Simulation summary

orthorhombic Cl3RbSr (Pnma), (001)-oriented surface, 7.6 Å thick layer / HSE06 / calculated band gap: 5.8 eV
orthorhombic scandium digermanide (Cmcm) / r2SCAN / volume: 18 Å³/atom
trigonal CaMg6Y2 (P-31m), neutral native magnesium interstitial, supercell of 54 atoms / HSE06 / density of states within about 0.4 eV of the Fermi level: 0.666 states/eV per atom
orthorhombic CuLaO3 (Ama2) / r2SCAN / mean electron effective mass: 2.49 m_e
tetragonal AlCu2InS4 (I-42m) / PBEsol / elastic constant C13: 69.94 GPa / elastic constant C33: 106.8 GPa / elastic constant C44: 40.47 GPa / Poisson's ratio (Hill average): 0.340 / longitudinal speed of sound in a polycrystal: 5.403 km/s / transverse speed of sound in a polycrystal: 2.663 km/s
MgAgSn (I4/mmm), (110) surface, 9.0 Å film / N12 / density of states within about 0.2 eV of the Fermi level: 0.297 states/eV per atom
orthorhombic Co4NiRu (Amm2), (110)-oriented surface, 4.3 Å thick layer / r2SCAN / mean distance to the nearest neighbour: 2.346 Å / distance between the film's outermost nuclei: 3.204 Å / shortest distance between two atoms: 2.291 Å
tetragonal HgS3Sn2 (I4/mmm) / vdW-DF-C09 / density of states within about 0.4 eV of the Fermi level: 0.264 states/eV per atom
Heusler AlNbRu2 / PBEsol / density of states within about 0.4 eV of the Fermi level: 0.126 states/eV per atom
trigonal Mn3Ta (P3m1), neutral missing tantalum atom (next to 12 Mn and 4 Ta), in the tantalum-rich limit, using a cell of 36 atoms / SOGGA (remark: not the ground state; doubtful: it includes the strain energy of another functional's geometry) / formation energy: 4.9 eV
Ti2Co2Cu (P4/mbm), (100) surface, 13.3 Å film / LDA / calculated band gap: 0.0 eV
rhombohedral Nb3Ta4 (R-3m), (0001)-oriented surface, 13.2 Å thick layer / PET-OMAD-S (machine-learned potential) / surface energy: 2.6 J/m2
tetragonal Ca2Cu4Mg (I4/mcm), (101)-oriented surface, 12.0 Å thick layer / PBEsol / work function: 3.4 eV
Cr (Im-3m), Lu substituting for Cr, 1 in 32 / HSE06 / density of states within about 0.4 eV of the Fermi level: 0.419 states/eV per atom
LaCo4B4 (P42/n) / HSE06 / density of states within about 0.4 eV of the Fermi level: 0.276 states/eV per atom
ferroelectric RDP (rubidium dihydrogen phosphate), neutral missing rubidium atom, supercell of 32 atoms / r2SCAN / net spin moment of the cell: 1 μB / largest spin moment on one atom: 0.208 μB